Simulation summary

| Compound | Symmetry | System | Functional | Remark | ∫(ρ↑ − ρ↓) dV over the atom's Voronoi cell [electrons] |
|---|---|---|---|---|---|
| HfO2 | Pca21 | Zr on Hf's site, charge -1, spin 1/2, about C1 symmetry, nucleus: Hf with 7 O at 2.05 to 2.23 Å, 3.39 Å from the atom with the most spin | DD-PBE0 on HSE06 geometries | the electron may be partly the host's own | 0.031 |
| 4H-carborundum | P6_3mc | pair made of O in an interstitial position and a Si antisite on the C site, 4H polytype, charge +1, spin 1/2, on the quasi-cubic site of C, about C1 symmetry, nucleus: C with 4 Si at 1.87 to 1.89 Å, 5.91 Å from the atom with the most spin | r2SCAN on HSE06 geometries | this charge is never the stable one | 0.026 |